Computed values

a-Al2O3 with a surface OH coverage of 7.2 per nm², reaction [C2H2N3]* + Mo(CO)6 → [C2H2N3]Mo(CO)5* + CO at a full inhibitor layer of 1,2,4-triazole (bound by triazole + OH* → C2H2N3* + H2O; 2.7 per nm²), less one molecule per cell,, 1.11 nm² cell / r2SCAN+rVV10 (remark: not checked against measurements; one patch of a glass that a learned potential made; the slab has a lower form) / reaction energy from the separated reactants to the adsorbed products: -0.16 eV
O-vacancy defect in a-In-Ga-Zn-O of metal composition In:Ga:Zn = 1:3:6 (atomic), 154-atom sample no. 5, Fermi level at the conduction band minimum, against ½O2 / r2SCAN (remark: a learned potential made the glass; not checked against measurements) / minimum formation energy among the sites for charge +2: 2.25 eV / minimum formation energy among the sites for charge 0: 2.83 eV
the reaction AlH3(N(CH3)3)* → AlH3* + N(CH3)3* on Al-terminated θ-CuAl2(001) precovered with 2.2 acac per nm², 1.83 nm² cell, acac: acetylacetonate / harmonic transition-state theory on RPBE//rev-vdW-DF2 (remark: the layer has a lower arrangement that the search missed; the surface itself rearranges; the layer rearranges into a higher form than its reference, and a lower one may exist; only an estimate, as no saddle converged; may be too fast, as any rise to the separated fragments isn't counted) / log10 γ (reaction probability per gas-phase collision with the surface, no blocking by the layer, 300 °C): -12.4
substrate-free Hf0.5Zr0.5O2 film 12 cation layers thick, cut parallel to the (001) plane of the monoclinic P21/c crystal, Hf and Zr in alternate planes, bare / one-shot HSE06 on r2SCAN+rVV10 orbitals and geometries (remark: not checked against measurements; the k-mesh can miss a band edge) / depth of the valence band maximum below the higher of the two surface vacuum levels: 8.08 eV / ionisation energy I measured to the lower of the slab's two vacuum levels: 7.79 eV / electron affinity referenced to the higher of the slab's two vacuum levels: 3.19 eV / electron affinity (E_vac − E_C), lower-E_vac surface: 2.90 eV / calculated electronic band gap (counting any surface states): 4.89 eV
gas-phase reaction Ir(CO)3 → Ir(CO)2 + CO / PBE0-D3(BJ) / d(Ir-C) to the leaving ligand in the reactant: 1.917 Å / total Wiberg-Mayer bond index to the leaving ligand: 0.89 / relaxed force constant (1/compliance constant) of the scissile bond: 290 N/m / q_Bader(LG), reactant (LG = leaving group): -0.15 e / vertical electronic dissociation energy (unrelaxed fragments): 231 kJ mol⁻¹
PdSn [Pnma], r2SCAN structure, axes b < a < c / r2SCAN+SOC / Sharvin conductance per unit area through the (111) plane: 0.465 ×10¹⁵ S/m²
gaseous GeH2(NH2)2, name: diaminogermane / r2SCAN-D4//ωB97X-D3(BJ) (remark: not checked against measurements) / vertical ionization energy: 9.10 eV / adiabatic ionization energy (AIE): 8.32 eV
low-density amorphous InGaZnO4 (5.24 g/cm³), Ga atom (bonded to 4 O; 3.80 Å from the defect) at an O vacancy holding one H (charge -1; as H on metal; the missing O was bonded to 1 Ga and 2 Zn; nearest metals Zn at 1.3 Å, Zn at 1.6 Å, Ga at 1.7 Å, In at 3.1 Å and Zn at 3.5 Å) / r2SCAN (remark: not checked against measurements; a learned potential made the glass; metals trap two of the electrons, and in HSE06 such forms are almost never as stable as charge +1; without the cell's charged background, about 0.2 eV higher per unit of positive charge; with the core hole its sign may differ) / initial-state Ga 1s binding energy relative to the average for gallium in the defect-free film: -0.10 eV / Ga 1s binding energy shift in the initial-state approximation, relative to the same atom without the defect: 0.12 eV
clean Si0.75Ge0.25(001)-2×1, strained to the lattice of Si (−1.0%), reaction Si2H6(g) → Si2H5* + H* (dissociative adsorption) at the two atoms of one dimer (bare Si and bare Si), 2.36 nm² cell / transition-state theory on HSE06-D3(BJ)//r2SCAN+rVV10 (remark: r2SCAN+rVV10 missed its lab check on barriers; one random arrangement of the alloy) / log10 of the gas-surface reaction rate in s⁻¹ per free site at a reactant gas pressure of 1 Torr and 600 °C: 4.1 / log10 of the gas-surface reaction rate in s⁻¹ per free site at a reactant gas pressure of 1 Torr and 800 °C: 3.6 / log10 of the gas-surface reaction rate in s⁻¹ per free site at a reactant gas pressure of 1 Torr and 1000 °C: 3.3 / common logarithm of the rate constant in s⁻¹ for the adsorbed reactant to cross the barrier at 400 °C: 10.0 / common logarithm of the rate constant in s⁻¹ for the adsorbed reactant to cross the barrier at 600 °C: 10.4 / common logarithm of the rate constant in s⁻¹ for the adsorbed reactant to cross the barrier at 800 °C: 10.6
gas-phase reaction Zr(nBu)Cl3 → ZrHCl3 + C4H8, C4H8: 1-butene / transition-state theory on CCSD(T)//PBE0-D3(BJ) (remark: not checked against measurements; the saddle lies below the separated products) / common logarithm of the unimolecular rate coefficient in the high-pressure limit (s⁻¹), 200 °C: 0.4 / common logarithm of the unimolecular rate coefficient in the high-pressure limit (s⁻¹), 300 °C: 2.6 / common logarithm of the unimolecular rate coefficient in the high-pressure limit (s⁻¹), 400 °C: 4.1
4H-SiC, C_i-H_i, 4H polytype, charge 0, spin 1/2, about Cs symmetry, nucleus: Si with 4 C at 1.77 to 1.89 Å, 1.77 Å from the atom with the most spin / DD-PBE0 on HSE06 geometries (remark: the isotropic part lacks core polarization) / ²⁹Si a_iso: 28.3 MHz / b(²⁹Si) (A∥ = a + 2b): 0.68 MHz
free-standing ZrO2 slab (parent phase: polar orthorhombic Pca21, orientation: (101), cation layers: 8), polar axis c, at +3% biaxial strain, with 1 × (OH⁻ added on the positive face and H⁺ added on the negative face) per 39 Å² cell / one-shot HSE06 on r2SCAN+rVV10 orbitals and geometries (remark: not checked against measurements; sensitive to the arrangement of H; the k-mesh can miss a band edge) / surface ionization energy at the positive end of the polarization: 7.79 eV / VBM depth below the vacuum level of the negative polar face: 6.23 eV / EA of the positively polarized surface: 3.11 eV / electron affinity of the negative polar surface: 1.55 eV / calculated electronic band gap (counting any surface states): 4.68 eV
Ru2Al3 [I4/mmm], (001) top surface, current in that plane and perpendicular to [100], single crystal with fully diffuse surfaces / r2SCAN + a Boltzmann size-effect model (remark: not checked against measurements; its bulk resistivity comes from a calculation that missed its lab check) / thin-film resistivity at 295 K and 5 nm thickness: 11.2 μΩ-cm / thin-film resistivity at 295 K and 10 nm thickness: 8.80 μΩ-cm / thin-film resistivity at 295 K and 20 nm thickness: 7.50 μΩ-cm
the aqueous cleavage of the Si-F bond of Si(SiH3)3-F (a cluster model of silicon after a halogen's etch) by water (helped by F⁻), 3 further explicit waters, etchant at 1 mol/L, an alternative to the lowest path found, direct path with no adduct / r2SCAN-D4/SMD//B3LYP-D4 (remark: this method missed its lab check) / activation free energy at 25 °C (largest rise from the reactants or any earlier minimum): 56.0 kJ mol⁻¹
gas-phase reaction Cu(guan)2 → Cu(guan) + guan, guan: N,N'-diisopropyl-2-dimethylamidoguanidinato / a collision-limit estimate on PBE0-D3(BJ) (remark: not checked against measurements) / upper-bound log10 k(p→∞) at 200 °C, with k in s⁻¹: -11.0 / upper-bound log10 k(p→∞) at 300 °C, with k in s⁻¹: -5.4 / upper-bound log10 k(p→∞) at 400 °C, with k in s⁻¹: -1.4
gas-phase ion-pair formation e⁻ + ZnH(iPr) → ZnH⁻ + iPr⁺ + e⁻ / CCSD(T)//ωB97X-D3(BJ) (remark: not checked against measurements) / minimum energy thermochemically required for the reaction at 0 K: 9.42 eV
amorphous SiO2 network averaging 1/6 OH group per Si atom (model stoichiometry Si36O75H6), one HF molecule, at one cell's lowest site, centred 2.51 Å from the nearest atom of the undisturbed glass, closest contact H to O 1.81 Å / rev-vdW-DF2 on r2SCAN+rVV10 geometries (remark: not checked against measurements; the glass is a bond-switching model) / gas insertion energy E_ins (w.r.t. the free gas, negative for binding): -0.48 eV
Si, Cr_i center, charge +1, spin 5/2, about Td symmetry, nucleus: Si with 4 Si at 2.33 to 2.42 Å and 1 Cr at 2.47 Å, 2.47 Å from the atom with the most spin, mean of 4 alike / PBEsol on HSE06 geometries / Voronoi spin population of the atom: 0.129 electrons
aqueous-phase reaction of F⁻/NH4⁺ with the low-k OSG model cluster Si(OSiH3)2(CH3)–OSiH3 that breaks the Si–O bond, 3 further explicit waters, etchant at 1 mol/L, its parts already together, associative path / ωB97M-V/C-PCM//B3LYP-D4 (remark: this method missed its lab check; the change with temperature is unreliable) / per-bond log10 TST rate (rate in s⁻¹) for 1 M preassociated etchant at T = 80 °C: -0.9
In-terminated InP(001) capped with Al2O3, In atom (bonded to 4 P at 2.55 to 2.56 Å; 9.4 Å into the InP from the interface) in a stack / r2SCAN ΔSCF on HSE06 geometries (remark: atoms' shifts narrowly missed their lab check; one small model of the interface) / core-level shift (CLS) of In 3d from its mean binding energy at interior sites of the InP: 0.00 eV
F-covered TiN(111) with all sites of the next N plane occupied by F, Mo(CO)6 adsorbed, 0.93 nm² cell / r2SCAN+rVV10 / minimum O(molecule)–F(surface) distance: 2.90 Å / sum of the Bader net atomic charges over the adsorbed molecule: 0.01 e
sphalerite-structure AlN:B (25 at.% of cations), stress-free, one quasi-random Al36B12N48 cell / HSE06 on r2SCAN+rVV10 geometries (remark: not checked against measurements) / ΔE_VBM with respect to the wurtzite phase (aligned at anion sites): -0.61 eV / lowest unoccupied level relative to that of the wurtzite phase, aligned at the anions: -1.02 eV
aqueous equilibrium [CdCl3(H2O)3]⁻ ⇌ [CdCl3(OH)(H2O)]²⁻ + H2O + H⁺ / PBE0-D3(BJ)/SMD//B3LYP-D4 with 12 explicit outer waters (remark: the same calculation in ωB97M-V/SMD missed its lab check; the method's mean absolute error on like measurements is 2.2 log units) / pKa value at 25 °C: 7.7
gas-phase dissociative ionization e⁻ + RhCp(C2H4)(CO) → RhCp(C2H4) + CO⁺ + 2 e⁻ / B2GP-PLYP-D3(BJ)//ωB97X-D3(BJ) (remark: not checked against measurements) / minimum energy thermochemically required for the reaction at 0 K: 16.37 eV